DFT results

* quartz (SiO₂) in P3₂21, C_O–P_Si center, charge 0, spin 1/2, about C1 symmetry, nucleus: O with 2 Si at 1.61 to 1.63 Å, 2.81 Å from the atom with the most spin: r2SCAN on HSE06 geometries quadrupole coupling eQVzz/h of ¹⁷O -4.93 MHz, net spin on the atom (in its Voronoi cell) 0.027 electrons
* gaseous CrF, name: chromium monofluoride: ωB97X-D3(BJ) Hirshfeld charge on the Cr atom 0.39 e, Hirshfeld charge on the F atom -0.39 e, Hirshfeld spin population on the Cr atom 4.93, Hirshfeld spin population on the F atom 0.07